Simulation summary

formula & system & functional & remark & result \\
\hline
gaseous HfCl4(NMe3) & name: tetrachloro(trimethylamine)hafnium & PBE0-D3(BJ)//ωB97X-D3(BJ) & not checked against measurements & VIE 10.25 eV; adiabatic IP (cation fragments into a weakly bound complex) 8.28 eV; vertical first electron affinity 0.29 eV; EA_ad 0.62 eV; vertical photodetachment energy of the anion 1.40 eV \\
gaseous TiCpBr & name: bromo(cyclopentadienyl)titanium & CCSD(T)//ωB97X-D3(BJ) & not checked against measurements & VIE 6.90 eV; adiabatic ionization energy 6.81 eV; vertical first electron affinity 0.55 eV \\
gaseous AlMe2(OH2) & name: aquadimethylaluminium & B2GP-PLYP-D3(BJ)//ωB97X-D3(BJ) & not checked against measurements & VIE 6.04 eV; adiabatic ionization energy 4.90 eV; vertical first electron affinity 0.24 eV; adiabatic EA with the anion optimized to a complex of weakly interacting fragments 0.75 eV; negative-ion vertical detachment energy (ion made up of loosely held fragments) 1.48 eV \\
gaseous triazole & name: 1,2,4-triazole & r²SCAN-D4//ωB97X-D3(BJ) & this method's mean absolute error is over its lab check's limit & VIE 10.26 eV \\
gaseous GaMe2(Me-amd) & name: (N,N'-dimethylacetamidinato)dimethylgallium & r²SCAN-D4//ωB97X-D3(BJ) & not checked against measurements & VIE 7.48 eV; adiabatic ionization energy 7.18 eV \\
gaseous SnH3(SiMe3) & name: trihydrido(trimethylsilyl)tin & B2GP-PLYP-D3(BJ)//ωB97X-D3(BJ) & not checked against measurements & VIE 9.11 eV; adiabatic ionization energy 8.17 eV \\
gaseous CuCl(CO) & name: carbonylchlorocopper & CCSD(T)//ωB97X-D3(BJ) & not checked against measurements & VIE 10.19 eV; adiabatic ionization energy 10.24 eV; vertical first electron affinity 0.31 eV; EA_ad 0.56 eV; vertical photodetachment energy of the anion 0.95 eV \\
gaseous RhFCl2 & name: dichlorofluororhodium & ωB97M-V//ωB97X-D3(BJ) & not checked against measurements & VIE 10.73 eV; vertical first electron affinity 3.70 eV \\
gaseous Pd(CO)4 & name: tetracarbonylpalladium & B2GP-PLYP-D3(BJ)//ωB97X-D3(BJ) & not checked against measurements & VIE 9.27 eV; adiabatic ionization energy 8.49 eV; adiabatic EA with the anion optimized to a complex of weakly interacting fragments 0.41 eV; negative-ion vertical detachment energy (ion made up of loosely held fragments) 1.00 eV \\
gaseous ZnMe(CH2Ph) & name: (benzyl)(methyl)zinc & B2GP-PLYP-D3(BJ)//ωB97X-D3(BJ) & - & VIE 7.97 eV \\
gaseous TeMe(SH) & name: methyl(sulfanyl)tellurium & r²SCAN-D4//ωB97X-D3(BJ) & not checked against measurements & VIE 8.23 eV; adiabatic ionization energy 7.79 eV; EA_ad 0.95 eV; vertical photodetachment energy of the anion 1.77 eV \\
gaseous SOI2 & name: diiodooxosulfur & ωB97M-V//ωB97X-D3(BJ) & not checked against measurements & VIE 9.55 eV; adiabatic ionization energy (AIE) including structural rearrangement of the cation 9.32 eV; vertical first electron affinity 1.67 eV; EA_ad 2.84 eV \\
gaseous CH2FCF2 & name: 1,1,2-trifluoroethyl radical & PBE0-D3(BJ)//ωB97X-D3(BJ) & not checked against measurements & VIE 9.90 eV; vertical first electron affinity 0.16 eV; adiabatic EA with the anion optimized to a complex of weakly interacting fragments 2.01 eV; negative-ion vertical detachment energy (ion made up of loosely held fragments) 4.20 eV \\
gaseous HCOOMe & name: methyl formate & r²SCAN-D4//ωB97X-D3(BJ) & this method's mean absolute error is over its lab check's limit & VIE 10.82 eV \\
gaseous ScCl & name: scandium monochloride & r²SCAN-D4//ωB97X-D3(BJ) & not checked against measurements; a ground state's spin is unsure; not a one-electron transition, so may not be a spectrum's first strong band & VIE 6.49 eV \\
gaseous Ru(PH3) & name: (phosphine)ruthenium & B2GP-PLYP-D3(BJ)//ωB97X-D3(BJ) & not checked against measurements; a species has a lower, rearranged form & VIE 6.46 eV; adiabatic ionization energy 6.26 eV; vertical first electron affinity 0.51 eV \\